## orthorhombic ordered Sn0.8Ge0.2Se (space group No. 62)
r²SCAN+rVV10 with the gap of HSE06, with independent particles results
film extinction coefficient at 365 nm: 2.38
film RI at 365 nm: 3.73

## hexagonal La-Pd-Cd compound LaPd2Cd3 (11-21) surface (space group No. 191)
GGA-PBEsol results
E_surf: 0.97 J/m^2